Computed values

When LaTe2S (Cmcm, No. 63) is calculated with r²SCAN+rVV10, the enthalpy of formation is -1.5 eV per atom.
When La8GeSb5 (I-4, No. 82) is calculated with r²SCAN+rVV10, the enthalpy of formation is -1.3 eV per atom.
We ran r²SCAN+rVV10 on NiPtS2Br2 (P-3m1) and found that its net magnetic moment μ is 0.0 μ_B/atom.
When Li4Mg4Pt3AuIn4 (P-43m, No. 215) is calculated with PBEsol, the ρ_calc is 8.44 g/cc and the density of states at the Fermi energy is 0.31 per eV per atom.
When ZnB2S4 (I-4, No. 82) is calculated with r²SCAN+rVV10, the ρ_calc is 3.29 g/cc, the ΔE vs. competing phases is 7 meV atom⁻¹ and the cohesive energy Ec is 4.39 eV per atom.
We ran r²SCAN on Ag2In4Se7 (C2, No. 5) and found that its ρ_calc is 5.48 g/cc, its ΔE vs. competing phases is 12 meV atom⁻¹ and its cohesive energy Ec is 3.13 eV per atom.
We ran r²SCAN+U+rVV10 on VWCl6 (P-31m) (remark: the magnetic order is undecided) and found that its net magnetic moment μ is 0.0 μ_B/atom.
We ran HSE06, with r²SCAN's spin-orbit correction on BiMgSeI3 (P3m1, No. 156) (wavelength: 530, thickness: 500, diameter: 5, bias: 0, gap: HSE06, bands: semilocal) and found that its calculated photodiode band gap is 1.21 eV.